Simulation summary

Q: What does GGA-PBEsol give for Fe2PtNi (Pmmm) ((010) in-plane biaxial strain of +3%)?
A: The longest Pt bond length in the first coordination shell is 2.688 Å and the strain along the (010) plane normal is -3.337 %.

Q: What does r2SCAN meta-GGA give for IrPtSi2 (Pmn21) ([100] axis strained uniaxially by +0.5%)?
A: The longest Pt bond length in the first coordination shell is 3.009 Å and the ⟨ε⊥⟩ is -0.126 %.

Q: What does GGA-PBEsol give for PtNiGeSi (Pm) (pressurized to 2.5 GPa)?
A: The longest Pt bond length in the first coordination shell is 2.902 Å and the volumetric strain is -1.358 %.

Task: estimate the GGA-PBE result for TiPt3Si4 (Pm) (pressurized to 6 GPa).
Answer: longest Pt bond length in the first coordination shell 3.009 Å and volumetric strain -3.533 %

Q: What does GGA-PBEsol give for orthorhombic PtSi (Pnma) ((001) in-plane biaxial strain of +2%)?
A: The longest Pt bond length in the first coordination shell is 2.926 Å and the strain along the (001) plane normal is -1.837 %.

Q: What does GGA-PBE give for PtPdAu2 (P2/m) ([001] axis strained uniaxially by +0.5%)?
A: The longest Pt bond length in the first coordination shell is 2.875 Å and the ⟨ε⊥⟩ is -0.181 %.

Q: What does GGA-PBEsol give for Fe9PtSn2 (Cmmm) (+1.2% uniaxial strain along [100])?
A: The longest Pt bond length in the first coordination shell is 2.661 Å and the ⟨ε⊥⟩ is -0.357 %.

Q: What does GGA-PBEsol give for Pt3Ge2 (Cmcm) ([010] axis strained uniaxially by -2.4%)?
A: The longest Pt bond length in the first coordination shell is 2.937 Å and the ⟨ε⊥⟩ is 1.022 %.

Q: What does GGA-PBE give for Pt2GeSi (Pmc21)?
A: The longest Pt bond length in the first coordination shell is 2.986 Å.

Q: What does GGA-PBE give for Sr2PtPd3As4 (Cm) ((001) in-plane biaxial strain of +2.4%)?
A: The longest Pt bond length in the first coordination shell is 2.599 Å and the strain along the (001) plane normal is -1.903 %.

Task: estimate the GGA-PBE result for PtNiAl2 (Pmn21) ((100) in-plane biaxial strain of +1.5%).
Answer: longest Pt bond length in the first coordination shell 2.842 Å and strain along the (100) plane normal -1.335 %

Task: estimate the DFT-LDA result for FePtNi2 (Pmmm) ((001) in-plane biaxial strain of +2.4%).
Answer: longest Pt bond length in the first coordination shell 2.644 Å and strain along the (001) plane normal -2.085 %

Task: estimate the GGA-PBEsol result for Pt3Ag (Cmmm) ([001] axis strained uniaxially by -1%).
Answer: longest Pt bond length in the first coordination shell 2.796 Å and ⟨ε⊥⟩ 0.317 %

Task: estimate the GGA-PBEsol result for PtPdZn2 (Pmmm) ((001) in-plane biaxial strain of +1%).
Answer: longest Pt bond length in the first coordination shell 2.874 Å and strain along the (001) plane normal -0.823 %

Q: What does GGA-PBEsol give for PtAg2H2 (Immm) ([010] axis strained uniaxially by -0.75%)?
A: The longest Pt bond length in the first coordination shell is 1.682 Å and the ⟨ε⊥⟩ is 0.273 %.